Simulation summary

When the reaction WF₆(g) + 3/2 N₂H₄(g) → W(s) + 3/2 N₂(g) + 6 HF(g) is calculated with optB88-vdW//rev-vdW-DF2 (remark: this method missed its lab check, putting depositions too far uphill), the reaction energy (electronic) is 2.73 eV, the thermodynamic driving force as ΔG of reaction at 200 °C, each gas at 1 bar is -0.98 eV, the thermodynamic driving force as ΔG of reaction at 300 °C, each gas at 1 bar is -1.68 eV and the thermodynamic driving force as ΔG of reaction at 400 °C, each gas at 1 bar is -2.38 eV.

When TiI₄(g) + 6 SiHCl₃(g) → TiSi₂(s) + 4 SiCl₃I(g) + 6 HCl(g) is calculated with RPBE//rev-vdW-DF2 (remark: this method missed its lab check, putting depositions too far uphill), the reaction energy (electronic) is 5.20 eV, the thermodynamic driving force as ΔG of reaction at 200 °C, each gas at 1 bar is 3.42 eV, the thermodynamic driving force as ΔG of reaction at 300 °C, each gas at 1 bar is 3.07 eV and the thermodynamic driving force as ΔG of reaction at 400 °C, each gas at 1 bar is 2.72 eV.

We ran RPBE//rev-vdW-DF2 on the reaction Ni(CH2CHCH2)Cp(g) + 16 H2O(g) → Ni(s) + 8 CO2(g) + 21 H2(g) (remark: this method missed its lab check, putting depositions too far uphill) and found that its reaction energy (electronic) is 5.52 eV, its thermodynamic driving force as ΔG of reaction at 200 °C, each gas at 1 bar is -3.99 eV, its thermodynamic driving force as ΔG of reaction at 300 °C, each gas at 1 bar is -5.22 eV and its thermodynamic driving force as ΔG of reaction at 400 °C, each gas at 1 bar is -6.51 eV.

When the reaction Ir(EtCp)(chd)(g) + 7 NH3(g) → Ir(s) + C6H6(g) + 7 HCN(g) + 25/2 H2(g) (chd: 1,3-cyclohexadiene) is calculated with r2SCAN+rVV10//rev-vdW-DF2 (remark: this method missed its lab check, putting depositions too far uphill), the reaction energy (electronic) is 16.47 eV, the thermodynamic driving force as ΔG of reaction at 200 °C, each gas at 1 bar is 5.52 eV, the thermodynamic driving force as ΔG of reaction at 300 °C, each gas at 1 bar is 3.84 eV and the thermodynamic driving force as ΔG of reaction at 400 °C, each gas at 1 bar is 2.13 eV.